Computed values

- NaTeO2Cl (space group No. 11): r2SCAN mean Na Bader volume 9.0 Å^3, mean Te Bader volume 18.0 Å^3, mean Cl Bader volume 33.4 Å^3, mean O Bader volume 15.7 Å^3
- LaRh3 (space group P63/mmc): r2SCAN mean La Bader volume 19.7 Å^3, mean Rh Bader volume 17.5 Å^3
- Tl2In2SnI6 (thallium indium tin iodide) (space group No. 12): r2SCAN+rVV10 mean Tl Bader volume 33.3 Å^3, mean In Bader volume 32.0 Å^3, mean Sn Bader volume 25.6 Å^3, mean I Bader volume 50.2 Å^3
- Cu2V2O7 (space group P-1): r2SCAN mean Cu Bader volume 10.0 Å^3, mean V Bader volume 7.5 Å^3, mean O Bader volume 14.1 Å^3
- ZrAu4Zn3 (space group R-3m): r2SCAN mean Zr Bader volume 13.8 Å^3, mean Au Bader volume 21.5 Å^3, mean Zn Bader volume 12.0 Å^3
- intermetallic NbNi3Al2 (space group No. 123): r2SCAN mean Nb Bader volume 14.4 Å^3, mean Ni Bader volume 16.5 Å^3, mean Al Bader volume 5.5 Å^3
- LiSr2US5 (lithium strontium uranium sulfide) (space group No. 36): r2SCAN mean Li Bader volume 3.6 Å^3, mean Sr Bader volume 19.4 Å^3, mean U Bader volume 18.5 Å^3, mean S Bader volume 31.9 Å^3
- AgScSi2O6 (space group No. 15): r2SCAN mean Ag Bader volume 17.8 Å^3, mean Sc Bader volume 8.3 Å^3, mean Si Bader volume 2.8 Å^3, mean O Bader volume 14.2 Å^3
- BaSc4In5 (space group P4/mmm): r2SCAN mean Ba Bader volume 28.7 Å^3, mean Sc Bader volume 13.7 Å^3, mean In Bader volume 33.2 Å^3
- PbTe (lead telluride) (space group No. 194): r2SCAN+rVV10 mean Pb Bader volume 32.1 Å^3, mean Te Bader volume 48.2 Å^3
- intermetallic YAu2Zn (space group No. 225): r2SCAN mean Y Bader volume 13.9 Å^3, mean Au Bader volume 24.6 Å^3, mean Zn Bader volume 15.0 Å^3
- ZrZnSi (zirconium zinc silicide) (space group No. 62): r2SCAN mean Zr Bader volume 14.9 Å^3, mean Zn Bader volume 14.6 Å^3, mean Si Bader volume 19.4 Å^3
- intermetallic ZrPtZn2 (space group No. 63): r2SCAN mean Zr Bader volume 14.8 Å^3, mean Pt Bader volume 23.1 Å^3, mean Zn Bader volume 14.1 Å^3
- lead feldspar (PbAl2Si2O8) (space group No. 15): r2SCAN mean Pb Bader volume 23.2 Å^3, mean Al Bader volume 3.5 Å^3, mean Si Bader volume 2.8 Å^3, mean O Bader volume 17.9 Å^3
- Zr4Co3Al16 (space group P4/mmm): r2SCAN mean Zr Bader volume 16.0 Å^3, mean Co Bader volume 28.6 Å^3, mean Al Bader volume 13.7 Å^3
- In2CrVO6 (indium chromium vanadium oxide) (space group No. 146): r2SCAN+U mean In Bader volume 11.9 Å^3, mean Cr Bader volume 7.8 Å^3, mean V Bader volume 7.9 Å^3, mean O Bader volume 12.0 Å^3
- K2Li2PaSe4 (potassium lithium protactinium selenide) (space group No. 12): r2SCAN+rVV10 mean K Bader volume 22.3 Å^3, mean Li Bader volume 3.6 Å^3, mean Pa Bader volume 21.4 Å^3, mean Se Bader volume 40.6 Å^3
- intermetallic TiNb14Ir (space group No. 65): r2SCAN mean Ti Bader volume 11.6 Å^3, mean Nb Bader volume 17.6 Å^3, mean Ir Bader volume 24.0 Å^3
- Y3Co7Si2 (yttrium cobalt silicide) (space group No. 166): r2SCAN mean Y Bader volume 14.4 Å^3, mean Co Bader volume 14.9 Å^3, mean Si Bader volume 13.6 Å^3
- intermetallic Ag3Ga2 (space group No. 62): r2SCAN mean Ag Bader volume 18.5 Å^3, mean Ga Bader volume 16.3 Å^3
- La2IrAgC (space group P4/mmm): r2SCAN mean La Bader volume 22.4 Å^3, mean Ir Bader volume 26.5 Å^3, mean Ag Bader volume 29.2 Å^3, mean C Bader volume 11.9 Å^3
- intermetallic La2Ni3RhSn4 (space group No. 115): r2SCAN mean La Bader volume 22.4 Å^3, mean Ni Bader volume 16.9 Å^3, mean Rh Bader volume 21.6 Å^3, mean Sn Bader volume 22.5 Å^3
- Ti4AgGaC2 (space group P63/mmc): r2SCAN mean Ti Bader volume 9.9 Å^3, mean Ag Bader volume 23.2 Å^3, mean Ga Bader volume 21.9 Å^3, mean C Bader volume 13.1 Å^3
- Mg2Pd5Si3 (magnesium palladium silicide) (space group No. 36): r2SCAN mean Mg Bader volume 5.7 Å^3, mean Pd Bader volume 19.7 Å^3, mean Si Bader volume 13.9 Å^3
- RbPt2Se3 (rubidium platinum selenide) (space group No. 166): r2SCAN+rVV10 mean Rb Bader volume 28.2 Å^3, mean Pt Bader volume 21.3 Å^3, mean Se Bader volume 28.8 Å^3
- SrCu4AsP2 (space group No. 123): r2SCAN mean Sr Bader volume 16.4 Å^3, mean Cu Bader volume 13.2 Å^3, mean As Bader volume 19.5 Å^3, mean P Bader volume 19.6 Å^3
- WC-type TaAs: r2SCAN mean Ta Bader volume 15.2 Å^3, mean As Bader volume 19.5 Å^3
- beta-MoB (space group Cmcm): r2SCAN mean Mo Bader volume 12.6 Å^3, mean B Bader volume 8.1 Å^3
- VCrB2 (space group Amm2): r2SCAN mean V Bader volume 8.4 Å^3, mean Cr Bader volume 9.2 Å^3, mean B Bader volume 8.4 Å^3
- Ti4InSbN2 (space group No. 187): r2SCAN mean Ti Bader volume 10.1 Å^3, mean In Bader volume 26.3 Å^3, mean Sb Bader volume 25.0 Å^3, mean N Bader volume 12.2 Å^3
- smirnite (Bi2O2(TeO3)): r2SCAN+rVV10 mean Bi Bader volume 18.6 Å^3, mean Te Bader volume 19.8 Å^3, mean O Bader volume 14.7 Å^3
- YScTeO6 (space group No. 163): r2SCAN mean Y Bader volume 13.0 Å^3, mean Sc Bader volume 8.3 Å^3, mean Te Bader volume 8.3 Å^3, mean O Bader volume 14.4 Å^3